Simulation summary

According to PBEsol ΔSCF on r²SCAN+rVV10 geometries, an O atom (bonded to H and C, and to Si of the surface) of intact adsorbed EtOH on pristine NiSi(010) in the Pnma setting with b as the smallest lattice parameter (surface concentration Γ = 0.89 nm⁻²) (remark: its lab check passed, but had no case like this; the thin slab distorts; the surface is metastable, as it has a lower form) has an O 1s BE (vs. EF, one-point calibration to experiment) of 533.89 eV.
At the r²SCAN+rVV10//rev-vdW-DF2 level, the reaction Mo(Cp)* → Mo* + (Cp)* on Si-terminated Mo3Si(110) (remark: this method puts whole depositions too far uphill) shows a ΔrE for separately adsorbed species of 2.29 eV.
According to HISS, an Au_i center in alpha-quartz silicon dioxide (μ_tot(q = 0) = 1 μB, μ_tot(q = -1) = 0 μB, q = -1 in a metastable atomic configuration) (remark: one charge is never the lowest (negative U); such values missed their lab check) has a lattice relaxation energy in charge state 0, starting from the relaxed structure of charge state -1 of 1.32 eV, a dimensionless Huang–Rhys coupling constant S for the defect relaxing in charge state 0 from its charge -1 geometry of 40, a ħΩ (charge 0, 0/-1 configuration coordinate) of 27 meV, a lattice relaxation energy in charge state -1, starting from the relaxed structure of charge state 0 of 1.52 eV, a dimensionless Huang–Rhys coupling constant S for the defect relaxing in charge state -1 from its charge 0 geometry of 40 and a ħΩ (charge -1, 0/-1 configuration coordinate) of 32 meV.
At the ωB97X-D3(BJ) level, gaseous Hf(EtCp)⁻ (triplet, anion of: (ethylcyclopentadienyl)hafnium) (remark: a ground state's spin is unsure) shows a smallest hafnium–carbon internuclear separation (central atom to ligand) of 2.426 Å and a maximum Hf–C distance (central atom to ligand) of 2.436 Å.
According to r²SCAN on r²SCAN+rVV10 geometries, an N atom (bonded to 3 H, and to Al of the surface) of intact adsorbed NH3 on amorphous Al2O3 with 7.2 F atoms/nm² (surface concentration Γ = 0.90 nm⁻²) (remark: one small patch, and a learned potential made the glass; the surface is metastable, as it has a lower form; a bond of the surface opens) has a Q_Bader of N (ground state) of -1.37 e, a final-state Bader charge of N, including the core-hole charge of -1.43 e and a ΔN_Bader of the adsorbate (core-hole state minus ground state, overestimates charge transfer) of 0.12.
At the r²SCAN+rVV10 level, the reaction HfCp2Me2 → HfC12H16* (in which its Hf-C bond parts; HfCp2Me2 = bis(cyclopentadienyl)dimethylhafnium) on model native oxide of Mo: a-MoO3, 4.1 OH nm⁻² (1.46 nm² surface unit cell) (remark: not checked against measurements; one patch of a glass that a learned potential made) shows an energy of the adsorbed products relative to the separated reactants of -3.52 eV.
At the r2SCAN level, lithium metatantalate (LiTaO3) (space group R3c, No. 161) (LiNbO3-type crystal, [2-1-10] tensile test, cell otherwise free to relax) shows a Li-O bond length (most elongated bond of this type) under a tensile strain of 8.8% of 2.550 Å, a Li-O bond length (most elongated bond of this type) under a tensile strain of 10% of 2.702 Å, a Li-O bond length (most elongated bond of this type) under a tensile strain of 12.5% of 2.974 Å and a Li-O bond length (most elongated bond of this type) under a tensile strain of 15% of 3.209 Å.
At the B2GP-PLYP-D3(BJ)//ωB97X-D3(BJ) level, the gas-phase electron-impact dissociative ionization e + IrO2 → IrO⁺ + O + 2e (remark: not checked against measurements; includes a large, rough spin-orbit shift) shows a thermochemical threshold Eth(0 K) of 15.24 eV.
According to ωB97M-V/SMD//B3LYP-D4, the second intermediate in the aqueous oxidation of the Si-As bond of Si(OH)3-AsH2 (a cluster model of arsenic-doped silicon) by H2O2 (3 further explicit waters, etchant at 1 mol/L, multistep oxidation; at this point: adduct) has a Wiberg bond index of the Si–As bond to the leaving group of 0.85, a central Si atomic charge (IAO) of 1.58 e and an IAO charge on the leaving As of -0.16 e.
According to r²SCAN+rVV10, Ba-substituted polar orthorhombic ZrO2 with Ba on 3.12% of cation sites and 1.56% of the O sites vacant to compensate it (epitaxial constraint: polar phase (111), biaxial strain +2%, orientation of lowest energy for this phase, 1 SQS, Zr31BaO63) (remark: not checked against measurements) has a relative energy with respect to the ferroelectric Pca2_1 film of 0.0 meV per formula unit.
At the rev-vdW-DF2 level, NH2 on Al/Sc-terminated Al3Sc(111) (remark: this method missed its lab check) shows a ΔEf [NH3(g)/H2(g) reference] of -1.03 eV.
According to r²SCAN+rVV10, the reaction [C4H9S]* + Hf(OiPr)4 → OiPr* + [C4H9S]Hf(OiPr)3* (Hf(OiPr)4 = tetraisopropoxohafnium) at a full inhibitor layer of butanethiol (bound by BuSH → C4H9S* + ½ H2; 6.1 per nm²) on bare Cu(111) slab (1.48 nm² surface unit cell) (remark: a surface atom is drawn up, over an unknown barrier; an inhibitor lifts off the surface, over an unknown barrier; an unconfirmed saddle) has a Bader partial charge on the reacting Cu atom in the transition-state structure of 0.50 e, a Bader partial charge on the reacting S atom in the transition-state structure of -0.53 e, a Bader partial charge on the reacting Hf atom in the transition-state structure of 2.52 e and a Bader partial charge on the reacting O atom in the transition-state structure of -1.17 e.
According to rev-vdW-DF2//r²SCAN+rVV10, tetrakis(dimethylamido)hafnium adsorbed on a full inhibitor layer of benzotriazole (bound by benzotriazole + NH2* → C6H4N3* + NH3; 3.4 per nm²), less one molecule per cell, on a-Si3N4 with 4.3 NH2/nm² and 4.3 NH/nm² (1.16 nm² surface unit cell) (remark: not checked against measurements; one patch of a glass that a learned potential made; the slab has a lower form) has a molecular E_ads, negative for exothermic adsorption of -0.89 eV.
At the r²SCAN ΔSCF on r²SCAN+rVV10 geometries level, an N atom (in C11H24HfN3; bonded to H, 2 C and Hf) of reacted HfCp(NMe2)3 (turned into C11H24HfN3 (with H from the slab, on O)) on TiO2(001) (anatase, hydroxylated, terminal OH at 4.7 nm⁻²) (surface concentration Γ = 0.78 nm⁻²) (remark: its lab check passed, but had no case like this; the real surface's full reconstruction is left out; other products may be lower) shows a N 1s BE (vs. E_vac of the adsorbate-free surface, one-point calibration to experiment) of 405.05 eV.
According to ωB97M-V//ωB97X-D3(BJ), gaseous AlCl2 (name: aluminium dichloride) has an Al 3s contribution to the orbital from which the electron is removed in vertical ionisation of 48 %, a Cl 3p contribution to the orbital from which the electron is removed in vertical ionisation of 26 %, an Al 3p contribution to the orbital from which the electron is removed in vertical ionisation of 19 %, a proportion of the orbital vacated on vertical ionisation lying outside the occupied shells of the free atoms of 6 % and a root-mean-square (RMS) radius of the orbital from which the electron is removed in vertical ionization of 1.8 Å.
At the optB88-vdW//rev-vdW-DF2 level, COH adsorbed on Si-terminated Mo5Si3(110) (remark: the same calculation in rev-vdW-DF2 missed its lab check) shows a ΔE_form with CH4, H2O and H2 gases as the energy reference of 1.37 eV.